Relaxed structures from a DFT study of these cases:
- the reaction CoCl2* + CO(g) → CoCl2(CO)* at a top Co atom (originally bonded to 5 O) on bare CoO(100)
- the reaction CoCl2(CO)* + 2 H* (on O) → Co vacancy holding 2 H + CoCl2(CO)(g) at a top Co atom (originally bonded to 5 O) on bare CoO(100)
- the reaction Co* + 2 HCl(g) + CO(g) → Co vacancy holding 2 H + CoCl2(CO)(g) at a top Co atom (originally bonded to 5 O) on bare CoO(100)
- the etch reaction CoO(s) + 2 HCl(g) + CO(g) → CoCl2(CO)(g) + H2O(g) of bulk CoO (Fm-3m)
- a top Co atom (originally bonded to 5 O) carrying 2 Cl (the surface has 2 H on its O atoms) on bare CoO(100)
- a top Co atom (originally bonded to 5 O) carrying 2 Cl and 1 CO (the surface has 2 H on its O atoms) on bare CoO(100)

They can include metastable forms and reference structures, such as a clean host or a free molecule. Learned potentials proposed many of the starting structures, and made any amorphous part.

A slab (CCl2Co64H2O65, net moment 0.8 μB), relaxed in r2SCAN+rVV10 with the first 32 atoms held:
134
Lattice="11.9444 0 0 2.9861 11.9028 0 0 0 25" pbc="T T F"
Co 1.493 1.45 6.023
Co 4.479 1.45 6.024
Co 7.465 1.45 6.023
Co 10.451 1.45 6.024
O 2.986 2.96 6
O 5.972 2.96 6
O 8.958 2.96 6
O 11.944 2.96 6
Co 1.493 4.425 6.023
Co 4.479 4.425 6.024
Co 7.465 4.425 6.024
Co 10.452 4.425 6.024
O 2.986 5.935 6
O 5.972 5.935 6
O 8.958 5.935 6
O 11.944 5.935 6
Co 4.479 7.401 6.023
Co 7.465 7.401 6.024
Co 10.451 7.401 6.024
Co 13.438 7.401 6.024
O 2.986 8.911 6
O 5.972 8.911 6
O 8.958 8.911 6
O 11.944 8.911 6
Co 4.479 10.377 6.023
Co 7.465 10.377 6.024
Co 10.451 10.377 6.023
Co 13.438 10.377 6.024
O 2.986 11.887 6
O 5.972 11.887 6
O 8.958 11.887 6
O 11.944 11.887 6
Co 0.006 0.026 8.09
Co 2.982 0.022 8.094
Co 5.967 0.017 8.086
Co 8.961 0.022 8.089
O 1.508 1.527 8.121
O 4.474 1.514 8.119
O 7.466 1.511 8.106
O 10.465 1.518 8.108
Co 2.995 3.009 8.122
Co 5.968 3 8.102
Co 8.965 2.998 8.089
Co 11.96 3.007 8.108
O 1.506 4.484 8.122
O 4.485 4.479 8.142
O 7.455 4.497 8.115
O 10.464 4.491 8.112
Co 2.992 5.975 8.101
Co 5.95 5.966 8.133
Co 8.957 5.97 8.094
Co 11.962 5.971 8.106
O 4.484 7.462 8.114
O 7.441 7.454 8.123
O 10.449 7.457 8.106
O 13.434 7.475 8.12
Co 2.989 8.939 8.107
Co 5.95 8.939 8.113
Co 8.948 8.938 8.089
Co 11.946 8.942 8.094
O 4.475 10.442 8.117
O 7.451 10.427 8.115
O 10.447 10.435 8.098
O 13.441 10.443 8.109
O 2.991 5.987 10.136
O 2.994 0.018 10.179
O 8.962 0.017 10.178
O 11.948 0.028 10.173
Co 1.506 1.532 10.219
Co 4.496 1.512 10.208
Co 7.473 1.5 10.2
Co 10.477 1.513 10.202
O 5.987 2.989 10.193
O 8.986 2.966 10.169
O 11.988 3.031 10.221
Co 7.476 4.471 10.205
Co 10.472 4.486 10.219
O 8.952 5.962 10.175
O 11.951 5.973 10.2
Co 7.436 7.449 10.218
Co 10.439 7.455 10.206
O 5.912 8.936 10.22
O 8.938 8.943 10.173
O 2.994 8.961 10.198
O 11.916 8.966 10.167
Co 4.473 10.429 10.232
Co 7.445 10.423 10.208
Co 10.443 10.431 10.191
Co 13.437 10.436 10.203
O 8.971 11.894 10.166
O 3.001 3.019 10.293
Co 1.556 4.53 10.276
Co 4.449 4.511 10.32
O 5.936 5.984 10.302
Co 4.426 7.412 10.29
Co 13.46 7.429 10.271
O 4.553 1.39 12.249
O 7.584 4.423 12.25
Co 2.987 0.028 12.289
Co 6.003 0.013 12.278
Co 0.034 0.078 12.294
Co 8.982 0.084 12.289
O 1.483 1.536 12.268
O 7.507 1.493 12.293
O 10.473 1.546 12.303
Co 6.087 2.956 12.311
Co 9.02 3.027 12.273
Co 11.889 3.014 12.348
O 10.461 4.521 12.29
Co 8.983 5.986 12.297
Co 11.931 6.166 12.297
O 7.48 7.498 12.265
O 10.383 7.486 12.304
O 13.271 7.692 12.276
Co 2.819 9.03 12.313
Co 6.052 9.001 12.337
Co 8.959 8.966 12.282
Co 11.877 9.061 12.287
O 7.475 10.427 12.29
O 4.485 10.535 12.275
O 10.437 10.463 12.295
O 13.433 10.563 12.292
Co 3.098 2.817 12.429
O 4.658 4.323 12.382
O 1.28 4.575 12.403
Co 6.144 5.89 12.423
O 4.435 7.778 12.403
H 1.951 4.817 13.067
H 4.222 7.109 13.081
Co 4.105 4.974 14.215
C 2.907 6.205 14.655
Cl 3.115 2.958 14.774
Cl 6.152 5.862 14.774
O 2.17 6.965 15.108
